First-principles data

| formula | system | method | remark | shortest nonbonded Cl···Mo distance between adsorbate Cl and surface Mo [Å] | largest Δr(B–Cl) upon adsorption [Å] |
|---|---|---|---|---|---|
| BCl3 on a (2×1)-O overlayer at threefold hollows on Mo(110), θ_O = 1/2 ML | molecularly adsorbed at 0.89 per nm² | r2SCAN+rVV10 | at best metastable, as a reacted form is lower in r2SCAN+rVV10 | 3.37 | 0.026 |